Computed values

We ran r2SCAN+rVV10 on the ligand transfer O* + NbCl5 → O-NbCl4* + Cl*, which hands Cl to a top Y atom (originally bonded to 5 O) on clean bixbyite Y₂O₃(111) (1.94 nm^2 surface supercell) (remark: the ligand ends on another atom) and found that its ΔZPE of reaction (separated reactants → product) is 0.02 eV. When the reaction O-H* + O-NbF4* → (O)2NbF3* + HF (later ligand exchange; following O-H* + NbF5 → O-NbF4* + HF; the grafted Nb is bonded to one O and one OH of the surface) on a-SiO₂ surface, OH coverage 4.1 nm⁻² (periodic surface cell, 1.45 nm²) is calculated with r2SCAN+rVV10 (remark: one patch of a glass that a learned potential made), the ZPE contribution to the reaction energy, taken to the separated products is -0.11 eV.